Simulation summary

Compound & Symmetry & Functional & Computed E$_{gap}$ [eV] \\
\hline
Sb$_2$PTe$_3$ & Cm & HSE12 & 0.00 \\